- Pb4SnS5(110) surface (space group C2/m), 7.8 Å thick film: HSE IP 5.15 eV
- Cd3STe2 (space group P3m1), (11-20) surface, 11.1 Å film: PBEsol+D3(BJ) IP 5.40 eV
- pyrite-type GeN2(001) surface, 7.0 Å thick film: LDA IP 5.30 eV
- Y2Sc3GaN6 (space group C2/m), (100) surface, 20.6 Å film: SCAN IP 3.15 eV
- ThCrS3(100) surface (space group Pnma), 3.5 Å thick film: r²SCAN (remark: not the ground state) IP 5.56 eV
- Bi2InO4F(010) surface (space group C2/m), 6.8 Å thick film: HSE IP 6.74 eV
- SrFe2ZrO6(110) surface (space group Pmn2_1), 8.8 Å thick film: r²SCAN (remark: not the ground state) IP 3.87 eV
- LiC2HO2(110) surface (space group P-1), 8.9 Å thick film: r²SCAN IP 6.81 eV
- Ge2Si (space group C2), (100) surface, 8.3 Å film, hydrogen-capped: LDA IP 4.79 eV
- Rb2Te5 (space group C2/m), (110) surface, 6.7 Å film: sX-LDA IP 4.20 eV
- lithium cadmium borate(110) surface (space group P-1), 13.1 Å thick film: GAM IP 5.07 eV
- TiGeO4 (space group P21/c), (001) surface, 4.9 Å film: GGA-PBEsol IP 7.11 eV